DFT results

According to r2SCAN+U shifted to the HSE06 gap, TmCrO₄ (space group I4₁22) (remark: 4f levels left out) has a theoretical absorption edge offset above Eg of 0.40 eV, a direct absorption onset at α = 10 μm⁻¹ of 2.34 eV, a direct contribution to the absorption coefficient at 589 nm of 0.00 per μm and an ideal solar cell efficiency for a 0.5 μm thick absorber with direct absorption only of 9.3 %. At the DFT-r2SCAN level, TaNbMoCr (space group F4̄3m) (remark: metallic, and in good metals electrons carry most of the heat) shows a B/G of 2.23, a speed of sound (longitudinal) of 5.26 km/s, a transverse wave speed cT of 2.79 km/s, a Debye sound velocity vD of 3.11 km/s, a Debye temperature (ΘD) of 369 K and a minimum lattice contribution to the thermal conductivity of 0.95 W/mK. At the DFT-r2SCAN level, Ti6WCo5 (space group Cmmm) shows a size of the spin moment per titanium atom with spin-orbit interaction included of 0.34 μ_B, a size of the spin moment per cobalt atom with spin-orbit interaction included of 1.30 μ_B and a net spin magnetisation including spin-orbit coupling of 2.87 μB per formula unit. According to DFT-r2SCAN, CuGaAl₂ (space group P4/mmm) has a ⟨V_Bader⟩(Cu) of 17.4 Å³, a ⟨V_Bader⟩(Ga) of 18.5 Å³ and a ⟨V_Bader⟩(Al) of 11.8 Å³. At the DFT-HSE06 level, LiLaNiSn (space group F4̄3m) shows a theoretical band gap Eg of 0.56 eV. According to DFT-r2SCAN, Mg3In (space group Pmmm) has a width of the photon-energy range with hyperbolic dispersion of 0.00 eV and an average interband ε₂ between 800 and 2500 nm of 55. According to DFT-r2SCAN, VMoPt₁₄ (space group P4/mmm) has a total DOS at the Fermi energy calculated with SOC of 1.02 per eV per atom. According to r2SCAN+rVV10, La₂SnBi₄ (space group I4/mmm) has a La 5d projected DOS at the Fermi level (states/eV per La atom) of 0.46, a La 4f projected DOS at the Fermi level (states/eV per La atom) of 0.18, a Sn 5s projected DOS at the Fermi level (states/eV per Sn atom) of 0.090, a Sn 5p projected DOS at the Fermi level (states/eV per Sn atom) of 0.78, a Bi 6s projected DOS at the Fermi level (states/eV per Bi atom) of 0.038 and a Bi 6p projected DOS at the Fermi level (states/eV per Bi atom) of 0.43. At the DFT-HSE06 level, double perovskite La₂MgPtO₆ shows a theoretical band gap Eg of 3.90 eV. According to r2SCAN+rVV10, C₁₀H₁₈OS₄ (space group P2₁) has an effective electron mass in the a direction of 3.3 m_0, an electron effective mass along b of 20 m_0 and a conduction-band effective mass normal to the (001) plane of 33 m_0. At the DFT-r2SCAN level, TaCrSi (space group P6̄2m) shows a magnetic moment per atom of 0.00 μB per atom. At the DFT-r2SCAN level, LiNbTeO₆ (space group R3) shows a NN Te–O separation of 1.90 Å, a NN Nb–O separation of 1.92 Å and a NN Li–O separation of 1.98 Å. At the DFT-r2SCAN level, ZrTi5C3 (space group C2/m) shows an electric field gradient Vzz at Zr of 17.6 ×10²¹ V/m², a quadrupole asymmetry parameter for zirconium of 0.76, a magnitude of e²qQ/h at the Zr site of 75.0 MHz and a highest Zr NQR frequency of 20.6 MHz. At the r2SCAN+rVV10 level, C₁₈H₁₂BrN₅O (space group P1̄) shows an electron effective mass of 10.00 m_0. At the DFT-r2SCAN level, Fe₂CoNiN (space group P4/mmm) shows an unscreened Drude plasma frequency ħω_p of 3.76 eV, an energy of the lowest plasmon mode of 12.56 eV, a LSPR quality factor −ε′/ε″ (λ = 633 nm) of 0.00, a solar-weighted absorptance of an optically thick sample of 47 %, a VLT (10 nm film) of 30 % and a width of the photon-energy range with hyperbolic dispersion of 0.00 eV. According to DFT-HSE06, C₁₁H₁₁N₃O₇ (space group P1̄) has a theoretical band gap Eg of 3.87 eV.